Computed values

r2SCAN on HSE06 geometries run on 4H-SiC in P63mc, N on C's site next to a vacancy of Si, 4H polytype, charge -1, spin 1, on the hexagonal site of C and the quasi-cubic site of Si, about Cs symmetry, nucleus: C with 3 Si at 1.82 to 1.83 Å, 3.31 Å from the atom with the most spin (remark: in a test radical the isotropic part was over 25% off the all-electron value) finished: A_iso(¹³C) = 79.9 MHz, dipolar ¹³C hyperfine coupling constant T (A∥ = a_iso + 2T) = 21.3 MHz